Pb4Bi2Te (R-3m) was studied in r²SCAN+rVV10, where its density equals 9.53 g/cm³, its energy above competing phases equals 33 meV/atom, its cohesive energy equals 2.94 eV/atom and its states at Fermi level equals 0.07 per eV per atom.

Within r²SCAN, BaGeSi (No. 156) is found to have a bulk modulus of 33 GPa.

Within r²SCAN, Zr4Mo4Re3Ru (P3m1) is found to have a volume of 18 Å³ per atom.

Within HSE, La3Tl2KSe6 (No. 164) (temperature: 300) is found to have a lattice thermal conductivity along c at 300 K by the Boltzmann equation in HSE06 of 0.51 W/(m K).

Within r²SCAN, Nb2BC (No. 63) is found to have a formation energy of -0.7 eV per atom.

half-Heusler titanium nickel stannide was studied in HSE, where its calculated least direct gap equals 1.60 eV, its density equals 7.35 g/cm³ and its energy above competing phases equals -113 meV/atom. In experiments on it, the density is 7.14 g/cm³ (AgAsMg type, powder, X-ray density).

TiCoCs4O6 (No. 12) was studied in r²SCAN+U, where its density equals 4.58 g/cm³ and its energy above competing phases equals 14 meV/atom.

Within r²SCAN's bands fitted to HSE06's (with spin-orbit coupling), Cu3TlS2 (No. 164) (temperature: 900, bands: hse06, carriers: holes, doping: 19) is found to have a band gap of the bands used, in HSE06 with spin-orbit coupling of 1.66 eV.

Within strained cells' stresses (r²SCAN), SnIn4ZnRu2 (No. 84) (temperature: 600, bands: hse06, carriers: holes, doping: 19) is found to have a longitudinal modulus, as AMSET was given it of 171 GPa.

Ga5Se6 (P-3) was studied in HSE, where its magnetic moment equals 0.0 μB per atom.

Within r²SCAN, LiCaN4 (P4/mmm) is found to have a magnetic moment of 0.0 μB per atom.

Within r²SCAN, Zn2Ge2Sb3As (No. 5) is found to have a density of 5.53 g/cm³, an energy above competing phases of 26 meV/atom and a cohesive energy of 2.72 eV/atom.